Computed values

SrAl2SiO3N2 in P212121 by r2SCAN -> shear modulus 69 GPa, Young's modulus 176 GPa
AgAlO$_2$ in I-4m2 by r2SCAN -> shear modulus 25 GPa, Young's modulus 69 GPa
monazite-type CaSeO$_4$ by r2SCAN -> shear modulus 27 GPa, Young's modulus 70 GPa
Bi$_2$Cd$_2$Mn$_3$In$_2$Ga$_2$Te$_8$ in Pmm2 by r2SCAN+rVV10 -> shear modulus 13 GPa, Young's modulus 34 GPa
FeAlSi in P4mm by r2SCAN -> shear modulus 84 GPa, Young's modulus 202 GPa
spinel Cu2GeO4 in I41/amd by r2SCAN+U+rVV10 -> shear modulus 64 GPa, Young's modulus 166 GPa
La$_2$NiCoO$_6$ in P2$_1$/c by r2SCAN+U -> shear modulus 72 GPa, Young's modulus 188 GPa
Cr$_3$NiGe$_4$ in R3 by r2SCAN -> shear modulus 70 GPa, Young's modulus 167 GPa
FeNiSi in Pnma by r2SCAN -> shear modulus 85 GPa, Young's modulus 219 GPa
Li$_{11}$CoGa$_4$ in P-43m by r2SCAN -> shear modulus 23 GPa, Young's modulus 56 GPa
Mg$_2$Cr$_3$MoTe$_8$ in R-3m by r2SCAN+rVV10 -> shear modulus 21 GPa, Young's modulus 57 GPa
YNb3O6 in Cm by r2SCAN -> shear modulus 67 GPa, Young's modulus 170 GPa